Simulation summary

According to OFR2, half-Heusler PdTiGe has an energy relative to the Pnma structure of 58.97 meV/atom.
At the LDA level, SnBr2 (#136) (remark: doubtful: it includes the strain energy of another functional's geometry) shows an energy relative to the Pnma structure of 46.27 meV/atom.
At the HSE06 level, ZrMoSi (I4/mmm) (remark: doubtful: it includes the strain energy of another functional's geometry) shows an energy relative to the Pnma structure of 92.89 meV/atom.
At the PBEsol+SOC level, Np (#229) (remark: doubtful: it includes the strain energy of another functional's geometry) shows an energy relative to the Pnma structure of 384.3 meV/atom.
At the LAK level, PdPtSi (#216) (remark: doubtful: it includes the strain energy of another functional's geometry) shows an energy relative to the Pnma structure of 39.86 meV/atom.
According to SevenNet-0 (machine-learned potential), OF2 (#225) (remark: doubtful: it includes the strain energy of another functional's geometry) has an energy relative to the Pnma structure of 932.2 meV/atom.
According to TPSS, PdTiSi (#186) (remark: doubtful: it includes the strain energy of another functional's geometry) has an energy relative to the Pnma structure of 141.7 meV/atom.
At the HSE06+D3 level, HgCl2 (Fm-3m) (remark: doubtful: two programs disagree under rev-vdW-DF2) shows an energy relative to the Pnma structure of 280.8 meV/atom.
According to RPA@r2SCAN, HfSi (Fm-3m) has an energy relative to the Pnma structure of 282.2 meV/atom.
According to RPA@PBEsol, VS (F-43m) (remark: doubtful: it includes the strain energy of another functional's geometry) has an energy relative to the Pnma structure of 397.8 meV/atom.
At the PET-OMat-S (machine-learned potential) level, USb2 (Pa-3) shows an energy relative to the Pnma structure of 448.0 meV/atom.
At the PBEsol level, PbCsBr3 (#167) shows an energy relative to the Pnma structure of 10.43 meV/atom.